When the substitutional-interstitial Al-O pair (Al on the Cu site) in Cu (copper) in No. 225 (cell with 108 lattice sites, defect–defect distance 3.24 Å, 3 bridging host atoms, O 6-fold coordinated to Cu) is calculated with PBEsol on rescaled r2SCAN geometries (remark: not checked against measurements), the pair binding energy (positive when binding is favorable) is -0.054 eV.